DFT results

According to PBEsol, a sheet of PtTe2 has an electron affinity χ of 4.08 eV.
At the HSEsol level, a sheet of TiSnS4 (on the lattice of ZrSnS4) shows an electron affinity χ of 6.32 eV.
According to PBE+D2, a sheet of GePH6F (remark: doubtful) has an electron affinity χ of 3.05 eV.
According to LDA, a sheet of ordered In0.5Ga0.5Se (both in-plane lattice constants changed by +4%) (remark: doubtful) has an electron affinity χ of 5.00 eV.